Calculated properties

Task: estimate the r²SCAN+D3(BJ) result for C3H20N4S10 (Fmm2) (at 0.5 GPa).
Answer: lowest q = 0 optical phonon frequency ν<sub>opt</sub> (minus sign if imaginary) 20.79 cm-1